HCl adsorbed on AlN(0001) with NH$_2$ on 3/4 of the top Al atoms and NH$_3$ on the remaining 1/4, molecular adsorption, coverage 1.00 nm⁻²
functional: r2SCAN+rVV10
remark: not checked against measurements; the slab has an unscreened polarization field; at best metastable, as a reacted form is lower in r2SCAN+rVV10
adsorption energy (negative if bound): -0.16 eV

EtSH adsorbed on amorphous Si3N4 with 4.3 NH2 and 4.3 NH per nm², coverage 0.86 per nm², intact
functional: ωB97M-V//r2SCAN+rVV10
remark: not checked against measurements; one small patch, and a learned potential made the glass; the surface is metastable, as it has a lower form
adsorption energy (negative if bound): -0.65 eV

WCl6 adsorbed on bare Rh(111), coverage 1.01 per nm², intact
functional: r2SCAN+rVV10
remark: this method missed its lab check; at best metastable, as a reacted form is lower in r2SCAN+rVV10
adsorption energy (negative if bound): -3.49 eV

SiMe3(NHSiMe3) adsorbed on fluorinated α-Al2O3(0001), with 15.3 bridging F per nm², molecular adsorption, coverage 0.73 nm⁻²
functional: rev-vdW-DF2//r2SCAN+rVV10
remark: not checked against measurements
adsorption energy (negative if bound): -0.41 eV

adsorbed CHF$_3$ on 4H-SiC(0001):H with every surface Si site bearing one H, molecular adsorption, coverage 1.02 nm⁻²
functional: ωB97M-V//r2SCAN+rVV10
remark: not checked against measurements
adsorption energy (negative if bound): -0.16 eV

ZrCl$_4$ adsorbate on the (110) face of chlorinated rutile TiO$_2$, 2.6 terminal Cl/nm² and 2.6 bridging Cl/nm², molecular adsorption, coverage 0.87 nm⁻²
functional: HSE06-D3//r2SCAN+rVV10
remark: not checked against measurements; depends on the slab's thickness
adsorption energy (negative if bound): -1.34 eV

AlF$_3$ adsorbed on silanol-terminated α-cristobalite SiO$_2$(101), 4.9 single (non-geminal) silanols per nm², molecular adsorption, coverage 0.61 nm⁻²
functional: HSE06-D3//r2SCAN+rVV10
remark: the same calculation in r2SCAN+rVV10 missed its lab check; counts from the monomer, though the vapour can be largely dimers
adsorption energy (negative if bound): -1.92 eV

Al(C$_2$H$_5$)$_2$Cl adsorbate on Al$_3$Ti(110), Al-terminated
functional: rev-vdW-DF2
remark: this method missed its lab check; some starts fell apart, so it may be short-lived
adsorption energy E$_{ads}$ (negative = bound): -1.27 eV
energy of formation from Al(s), CH$_4$(g), HCl(g) and H$_2$(g): 0.46 eV